First-principles data

Zn_Ga-Zn_Ga in β-Ga₂O₃ (space group C2/m) (charge -1, spin 1/2, on the Ga site with 4 O at a mean 1.84 Å and the Ga site with 4 O at a mean 1.84 Å, about Cs symmetry, nucleus: Ga with 6 O at 1.89 to 2.11 Å, 3.54 Å from the atom with the most spin) was studied in PBEsol on HSE06 geometries, where its CQ(⁶⁹Ga) equals -17.6 MHz and its Voronoi atomic spin population ρ equals 0.000 electrons.
An O atom (in C9H21O3Ti; bonded to C and Ti, and to Al of the surface; one of 2 alike) of the adsorbed product of the step O-H* + Ti(OiPr)4 → O-Ti(OiPr)3* + iPrOH on chlorinated α-Al₂O₃(0001) (5.1 terminal Cl/nm², 5.1 bridging OH/nm²) (at a coverage of 0.73/nm²) was studied in HSE06 ΔSCF on r²SCAN+rVV10 geometries (remark: its lab check passed, but had no case like this; the product may have lower forms), where its EB(O 1s) (adsorbate-free surface E_vac = 0, calibrated to one experimental line) equals 538.79 eV and its XPS chemical shift of O 1s from the substrate component equals 0.71 eV.
C_S-C_S in 2H-MoS₂ (2H, exp. lattice constants, q = -2, D3h defect symmetry) was studied in DFT (r2SCAN), where its d(C–C) at the defect equals 1.648 Å and its net spin magnetic moment equals 0 μB.
V_Ga at the P core of the Lomer edge dislocation in GaP (space group F4̄3m) (Burgers vector 1/2⟨110⟩, line along ⟨110⟩, glide plane (001), core structure: 5/7 ring, one defect per 15.4 Å of line) was studied in HSE06 on r²SCAN geometries (remark: the same calculation in r2SCAN missed its lab check in Si; may be much too strong, as the cell's other dislocations add to the shear; includes the potential of a charged line, which depends on the cell; the crystal between the cell's cores is strongly sheared), where its dislocation binding energy for a Fermi level 0.37 eV above the valence band maximum, positive if attractive equals 1.29 eV and its dislocation binding energy for a Fermi level 1.59 eV above the valence band maximum, positive if attractive equals 2.22 eV.
The point defect Agᵢ in orthorhombic Sb₂S₃ was studied in hybrid DFT (HSE06), where its nearest-neighbour Ag–S distance, charge state +3 equals 2.45 Å, its nearest-neighbour Ag–S distance, charge state +1 equals 2.39 Å and its nearest-neighbour Ag–S distance, charge state -1 equals 2.50 Å.
Within ωB97M-V//ωB97X-D3(BJ), the gas-phase ligand-exchange reaction Sn(CH₃)₄ + SiH₂Cl₂ → Sn(CH₃)₃Cl + SiH₂ClCH₃ is found to have an Eckart tunnelling correction κ for the highest-energy TS at 100 °C of 1, an Eckart tunnelling correction κ for the highest-energy TS at 200 °C of 1, an Eckart tunnelling correction κ for the highest-energy TS at 300 °C of 1 and an Eckart tunnelling correction κ for the highest-energy TS at 400 °C of 1.
Within LAK with a full core hole on r²SCAN geometries, an O atom (of a hydroxyl; neighbours Ga at 1.91 Å (which has 4 O), Zn at 2.23 Å (5 O), In at 2.30 Å (6 O); H at 1.012 Å; 1.01 Å from the defect) at interstitial H (charge +1; as a hydroxyl; nearest metals Ga at 2.2 Å, Zn at 2.4 Å, Zn at 2.6 Å, Ga at 2.9 Å and In at 2.9 Å) in a-In–Ga–Zn–O with cation ratio In:Ga:Zn = 2:1:3 (spectrum broadened by 1 eV, photon energies calibrated using the experimental ZnO peak) (remark: not checked against measurements; a learned potential made the glass) is found to have an oxygen K-edge photoabsorption cross section at peak 1 of 3 of 0.98 Mb, an O K-edge XAS intensity at the top of peak 2 of 3 (as a cross section) of 1.56 Mb and a peak absorption cross section σ_peak at the oxygen K edge (3rd peak out of 3) of 0.40 Mb.
Within HSE06 on r²SCAN+rVV10 geometries, Be+Hf co-substituted rocksalt AlN (cation-site fractions: 12.5% Be, 12.5% Hf) (0 GPa, Al₃₆Be₆Hf₆N₄₈ quasirandom supercell, single configuration) (remark: this method missed its lab check) is found to have a calculated energy band gap (counting any defect levels) of 3.37 eV.